KNaLiAs in P-3m1
functional: HSE06
aa component of the lattice thermal conductivity tensor at 300 K (phonon Boltzmann equation, DFT-HSE06): 1.85 W/m-K
lattice thermal conductivity κb at 300 K from HSE06 BTE calculations: 1.85 W/m-K
BTE-predicted c-direction phonon thermal conductivity κph at 300 K in HSE06: 1.30 W/m-K
phonon mean free path at 50% cumulative lattice thermal conductivity at 300 K (BTE, HSE06): 9.4 nm
κL,avg (300 K, isotopically pure, BTE, HSE06): 1.68 W/m-K
τ_4ph⁻¹/τ_tot⁻¹ for heat-carrying phonons at T = 300 K (HSE06, Boltzmann equation): 11.8 %

NbSbO5 in C2/m
functional: HSE06
aa component of the lattice thermal conductivity tensor at 300 K (phonon Boltzmann equation, DFT-HSE06): 11.46 W/m-K
lattice thermal conductivity κb at 300 K from HSE06 BTE calculations: 26.58 W/m-K
BTE-predicted c-direction phonon thermal conductivity κph at 300 K in HSE06: 9.15 W/m-K
phonon mean free path at 50% cumulative lattice thermal conductivity at 300 K (BTE, HSE06): 37.1 nm
κL,avg (300 K, isotopically pure, BTE, HSE06): 15.78 W/m-K
τ_4ph⁻¹/τ_tot⁻¹ for heat-carrying phonons at T = 300 K (HSE06, Boltzmann equation): 8.0 %

ramsdellite TiO2
functional: HSE06
aa component of the lattice thermal conductivity tensor at 300 K (phonon Boltzmann equation, DFT-HSE06): 4.13 W/m-K
lattice thermal conductivity κb at 300 K from HSE06 BTE calculations: 9.17 W/m-K
BTE-predicted c-direction phonon thermal conductivity κph at 300 K in HSE06: 4.32 W/m-K
phonon mean free path at 50% cumulative lattice thermal conductivity at 300 K (BTE, HSE06): 20.9 nm
κL,avg (300 K, isotopically pure, BTE, HSE06): 5.89 W/m-K
τ_4ph⁻¹/τ_tot⁻¹ for heat-carrying phonons at T = 300 K (HSE06, Boltzmann equation): 13.5 %
experimental value: TiO2 (rutile, P42/mnm): thermal conductivity = 13 W/(m K) (along c, 273 K); TiO2 (tetragonal): thermal conductivity = 8.4 W/(m K) (single crystal, in the basal plane, 298 K)

NiSiO3 in C2/c
functional: HSE06
remark: without scattering by spins
aa component of the lattice thermal conductivity tensor at 300 K (phonon Boltzmann equation, DFT-HSE06): 4.08 W/m-K
lattice thermal conductivity κb at 300 K from HSE06 BTE calculations: 3.30 W/m-K
BTE-predicted c-direction phonon thermal conductivity κph at 300 K in HSE06: 7.68 W/m-K
κL,avg (300 K, isotopically pure, BTE, HSE06): 5.12 W/m-K
lattice contribution to the thermal conductivity at 300 K, maximum over all directions (Boltzmann transport, HSE06): 7.94 W/m-K

Cu2MgO3 in Pmmn
functional: HSE06
remark: without scattering by spins
aa component of the lattice thermal conductivity tensor at 300 K (phonon Boltzmann equation, DFT-HSE06): 22.05 W/m-K
lattice thermal conductivity κb at 300 K from HSE06 BTE calculations: 16.53 W/m-K
BTE-predicted c-direction phonon thermal conductivity κph at 300 K in HSE06: 12.60 W/m-K
κL,avg (300 K, isotopically pure, BTE, HSE06): 17.36 W/m-K
lattice contribution to the thermal conductivity at 300 K, maximum over all directions (Boltzmann transport, HSE06): 22.05 W/m-K

α-BiNbO4
functional: HSE06
aa component of the lattice thermal conductivity tensor at 300 K (phonon Boltzmann equation, DFT-HSE06): 3.32 W/m-K
lattice thermal conductivity κb at 300 K from HSE06 BTE calculations: 2.91 W/m-K
BTE-predicted c-direction phonon thermal conductivity κph at 300 K in HSE06: 2.53 W/m-K
phonon mean free path at 50% cumulative lattice thermal conductivity at 300 K (BTE, HSE06): 8.5 nm
κL,avg (300 K, isotopically pure, BTE, HSE06): 2.93 W/m-K
τ_4ph⁻¹/τ_tot⁻¹ for heat-carrying phonons at T = 300 K (HSE06, Boltzmann equation): 11.8 %

ordered In0.25Ga1.75O3 in P-1
functional: HSE06
aa component of the lattice thermal conductivity tensor at 300 K (phonon Boltzmann equation, DFT-HSE06): 9.30 W/m-K
lattice thermal conductivity κb at 300 K from HSE06 BTE calculations: 10.02 W/m-K
BTE-predicted c-direction phonon thermal conductivity κph at 300 K in HSE06: 11.60 W/m-K
phonon mean free path at 50% cumulative lattice thermal conductivity at 300 K (BTE, HSE06): 99.3 nm
κL,avg (300 K, isotopically pure, BTE, HSE06): 10.45 W/m-K
τ_4ph⁻¹/τ_tot⁻¹ for heat-carrying phonons at T = 300 K (HSE06, Boltzmann equation): 3.5 %

BaLa4Si3O13 in P21/m
functional: HSE06
aa component of the lattice thermal conductivity tensor at 300 K (phonon Boltzmann equation, DFT-HSE06): 1.45 W/m-K
lattice thermal conductivity κb at 300 K from HSE06 BTE calculations: 1.61 W/m-K
BTE-predicted c-direction phonon thermal conductivity κph at 300 K in HSE06: 1.56 W/m-K
phonon mean free path at 50% cumulative lattice thermal conductivity at 300 K (BTE, HSE06): 18.4 nm
κL,avg (300 K, isotopically pure, BTE, HSE06): 1.52 W/m-K
τ_4ph⁻¹/τ_tot⁻¹ for heat-carrying phonons at T = 300 K (HSE06, Boltzmann equation): 17.2 %

TlPbCuSiO4 in Pc
functional: HSE06
aa component of the lattice thermal conductivity tensor at 300 K (phonon Boltzmann equation, DFT-HSE06): 0.44 W/m-K
lattice thermal conductivity κb at 300 K from HSE06 BTE calculations: 0.52 W/m-K
BTE-predicted c-direction phonon thermal conductivity κph at 300 K in HSE06: 0.38 W/m-K
phonon mean free path at 50% cumulative lattice thermal conductivity at 300 K (BTE, HSE06): 12.3 nm
κL,avg (300 K, isotopically pure, BTE, HSE06): 0.47 W/m-K
τ_4ph⁻¹/τ_tot⁻¹ for heat-carrying phonons at T = 300 K (HSE06, Boltzmann equation): 36.3 %

BeAl4S7 in Cc
functional: HSE06
aa component of the lattice thermal conductivity tensor at 300 K (phonon Boltzmann equation, DFT-HSE06): 10.63 W/m-K
lattice thermal conductivity κb at 300 K from HSE06 BTE calculations: 10.66 W/m-K
BTE-predicted c-direction phonon thermal conductivity κph at 300 K in HSE06: 10.90 W/m-K
phonon mean free path at 50% cumulative lattice thermal conductivity at 300 K (BTE, HSE06): 167.2 nm
κL,avg (300 K, isotopically pure, BTE, HSE06): 10.82 W/m-K
τ_4ph⁻¹/τ_tot⁻¹ for heat-carrying phonons at T = 300 K (HSE06, Boltzmann equation): 7.2 %

β-HfMo2O8
functional: HSE06
aa component of the lattice thermal conductivity tensor at 300 K (phonon Boltzmann equation, DFT-HSE06): 2.58 W/m-K
lattice thermal conductivity κb at 300 K from HSE06 BTE calculations: 1.95 W/m-K
BTE-predicted c-direction phonon thermal conductivity κph at 300 K in HSE06: 2.58 W/m-K
phonon mean free path at 50% cumulative lattice thermal conductivity at 300 K (BTE, HSE06): 13.6 nm
κL,avg (300 K, isotopically pure, BTE, HSE06): 2.48 W/m-K
τ_4ph⁻¹/τ_tot⁻¹ for heat-carrying phonons at T = 300 K (HSE06, Boltzmann equation): 21.3 %

MgNi3O4 in I4/mmm
functional: HSE06
remark: without scattering by spins
aa component of the lattice thermal conductivity tensor at 300 K (phonon Boltzmann equation, DFT-HSE06): 43.65 W/m-K
lattice thermal conductivity κb at 300 K from HSE06 BTE calculations: 43.65 W/m-K
BTE-predicted c-direction phonon thermal conductivity κph at 300 K in HSE06: 43.90 W/m-K
κL,avg (300 K, isotopically pure, BTE, HSE06): 44.77 W/m-K
lattice contribution to the thermal conductivity at 300 K, maximum over all directions (Boltzmann transport, HSE06): 43.90 W/m-K

BaNiO3 in Pnma
functional: HSE06
aa component of the lattice thermal conductivity tensor at 300 K (phonon Boltzmann equation, DFT-HSE06): 38.90 W/m-K
lattice thermal conductivity κb at 300 K from HSE06 BTE calculations: 2.76 W/m-K
BTE-predicted c-direction phonon thermal conductivity κph at 300 K in HSE06: 3.02 W/m-K
phonon mean free path at 50% cumulative lattice thermal conductivity at 300 K (BTE, HSE06): 18.2 nm
κL,avg (300 K, isotopically pure, BTE, HSE06): 16.55 W/m-K
τ_4ph⁻¹/τ_tot⁻¹ for heat-carrying phonons at T = 300 K (HSE06, Boltzmann equation): 7.9 %

ScAlO3 in R3m
functional: HSE06
aa component of the lattice thermal conductivity tensor at 300 K (phonon Boltzmann equation, DFT-HSE06): 23.00 W/m-K
lattice thermal conductivity κb at 300 K from HSE06 BTE calculations: 23.00 W/m-K
BTE-predicted c-direction phonon thermal conductivity κph at 300 K in HSE06: 19.40 W/m-K
phonon mean free path at 50% cumulative lattice thermal conductivity at 300 K (BTE, HSE06): 51.9 nm
κL,avg (300 K, isotopically pure, BTE, HSE06): 21.81 W/m-K
τ_4ph⁻¹/τ_tot⁻¹ for heat-carrying phonons at T = 300 K (HSE06, Boltzmann equation): 3.6 %

Pd2Ga2O7 in C2/m
functional: HSE06
aa component of the lattice thermal conductivity tensor at 300 K (phonon Boltzmann equation, DFT-HSE06): 7.06 W/m-K
lattice thermal conductivity κb at 300 K from HSE06 BTE calculations: 30.83 W/m-K
BTE-predicted c-direction phonon thermal conductivity κph at 300 K in HSE06: 6.97 W/m-K
phonon mean free path at 50% cumulative lattice thermal conductivity at 300 K (BTE, HSE06): 55.2 nm
κL,avg (300 K, isotopically pure, BTE, HSE06): 14.80 W/m-K
τ_4ph⁻¹/τ_tot⁻¹ for heat-carrying phonons at T = 300 K (HSE06, Boltzmann equation): 4.1 %

In2AlN3 in Cmc21
functional: HSE06
aa component of the lattice thermal conductivity tensor at 300 K (phonon Boltzmann equation, DFT-HSE06): 47.70 W/m-K
lattice thermal conductivity κb at 300 K from HSE06 BTE calculations: 54.31 W/m-K
BTE-predicted c-direction phonon thermal conductivity κph at 300 K in HSE06: 56.37 W/m-K
phonon mean free path at 50% cumulative lattice thermal conductivity at 300 K (BTE, HSE06): 403.2 nm
κL,avg (300 K, isotopically pure, BTE, HSE06): 53.09 W/m-K
τ_4ph⁻¹/τ_tot⁻¹ for heat-carrying phonons at T = 300 K (HSE06, Boltzmann equation): 3.6 %

MgSnVO3F3 in Pca21
functional: HSE06
remark: without scattering by spins
aa component of the lattice thermal conductivity tensor at 300 K (phonon Boltzmann equation, DFT-HSE06): 8.48 W/m-K
lattice thermal conductivity κb at 300 K from HSE06 BTE calculations: 4.81 W/m-K
BTE-predicted c-direction phonon thermal conductivity κph at 300 K in HSE06: 9.87 W/m-K
κL,avg (300 K, isotopically pure, BTE, HSE06): 7.89 W/m-K
lattice contribution to the thermal conductivity at 300 K, maximum over all directions (Boltzmann transport, HSE06): 9.87 W/m-K

Aurivillius-phase SrBi2Ta2O9 in Cmc21
functional: HSE06
aa component of the lattice thermal conductivity tensor at 300 K (phonon Boltzmann equation, DFT-HSE06): 0.95 W/m-K
lattice thermal conductivity κb at 300 K from HSE06 BTE calculations: 2.11 W/m-K
BTE-predicted c-direction phonon thermal conductivity κph at 300 K in HSE06: 2.22 W/m-K
phonon mean free path at 50% cumulative lattice thermal conductivity at 300 K (BTE, HSE06): 1.9 nm
κL,avg (300 K, isotopically pure, BTE, HSE06): 1.76 W/m-K
τ_4ph⁻¹/τ_tot⁻¹ for heat-carrying phonons at T = 300 K (HSE06, Boltzmann equation): 14.0 %

K5CuO4 in P-1
functional: HSE06
aa component of the lattice thermal conductivity tensor at 300 K (phonon Boltzmann equation, DFT-HSE06): 1.03 W/m-K
lattice thermal conductivity κb at 300 K from HSE06 BTE calculations: 1.30 W/m-K
BTE-predicted c-direction phonon thermal conductivity κph at 300 K in HSE06: 1.12 W/m-K
phonon mean free path at 50% cumulative lattice thermal conductivity at 300 K (BTE, HSE06): 12.3 nm
κL,avg (300 K, isotopically pure, BTE, HSE06): 1.10 W/m-K
τ_4ph⁻¹/τ_tot⁻¹ for heat-carrying phonons at T = 300 K (HSE06, Boltzmann equation): 13.8 %

ordered Mg0.5Hg0.5S in P-4m2
functional: HSE06
aa component of the lattice thermal conductivity tensor at 300 K (phonon Boltzmann equation, DFT-HSE06): 4.11 W/m-K
lattice thermal conductivity κb at 300 K from HSE06 BTE calculations: 4.11 W/m-K
BTE-predicted c-direction phonon thermal conductivity κph at 300 K in HSE06: 2.25 W/m-K
phonon mean free path at 50% cumulative lattice thermal conductivity at 300 K (BTE, HSE06): 13.7 nm
κL,avg (300 K, isotopically pure, BTE, HSE06): 3.54 W/m-K
τ_4ph⁻¹/τ_tot⁻¹ for heat-carrying phonons at T = 300 K (HSE06, Boltzmann equation): 26.7 %

Sr4HfO6 in R-3c
functional: HSE06
aa component of the lattice thermal conductivity tensor at 300 K (phonon Boltzmann equation, DFT-HSE06): 2.23 W/m-K
lattice thermal conductivity κb at 300 K from HSE06 BTE calculations: 2.23 W/m-K
BTE-predicted c-direction phonon thermal conductivity κph at 300 K in HSE06: 3.38 W/m-K
phonon mean free path at 50% cumulative lattice thermal conductivity at 300 K (BTE, HSE06): 15.7 nm
κL,avg (300 K, isotopically pure, BTE, HSE06): 2.61 W/m-K
τ_4ph⁻¹/τ_tot⁻¹ for heat-carrying phonons at T = 300 K (HSE06, Boltzmann equation): 9.8 %

BeB2CN4 in P-6
functional: HSE06+D3
aa component of the lattice thermal conductivity tensor at 300 K (phonon Boltzmann equation, DFT-HSE06): 173.40 W/m-K
lattice thermal conductivity κb at 300 K from HSE06 BTE calculations: 173.40 W/m-K
BTE-predicted c-direction phonon thermal conductivity κph at 300 K in HSE06: 2.00 W/m-K
τ_4ph⁻¹/τ_tot⁻¹ for heat-carrying phonons at T = 300 K (HSE06, Boltzmann equation): 4.4 %
lattice contribution to the thermal conductivity at 300 K, maximum over all directions (Boltzmann transport, HSE06): 173.40 W/m-K
phonon mean free path at 50% cumulative lattice thermal conductivity at 300 K (BTE, HSE06): 58.5 nm

Ga2GeO5 in P2/m
functional: HSE06
aa component of the lattice thermal conductivity tensor at 300 K (phonon Boltzmann equation, DFT-HSE06): 8.71 W/m-K
lattice thermal conductivity κb at 300 K from HSE06 BTE calculations: 21.85 W/m-K
BTE-predicted c-direction phonon thermal conductivity κph at 300 K in HSE06: 7.61 W/m-K
phonon mean free path at 50% cumulative lattice thermal conductivity at 300 K (BTE, HSE06): 53.7 nm
κL,avg (300 K, isotopically pure, BTE, HSE06): 13.01 W/m-K
τ_4ph⁻¹/τ_tot⁻¹ for heat-carrying phonons at T = 300 K (HSE06, Boltzmann equation): 3.6 %

ordered Hf0.25Zr0.75O2 in P1
functional: HSE06
aa component of the lattice thermal conductivity tensor at 300 K (phonon Boltzmann equation, DFT-HSE06): 7.78 W/m-K
lattice thermal conductivity κb at 300 K from HSE06 BTE calculations: 8.82 W/m-K
BTE-predicted c-direction phonon thermal conductivity κph at 300 K in HSE06: 7.59 W/m-K
phonon mean free path at 50% cumulative lattice thermal conductivity at 300 K (BTE, HSE06): 42.3 nm
κL,avg (300 K, isotopically pure, BTE, HSE06): 8.11 W/m-K
τ_4ph⁻¹/τ_tot⁻¹ for heat-carrying phonons at T = 300 K (HSE06, Boltzmann equation): 3.0 %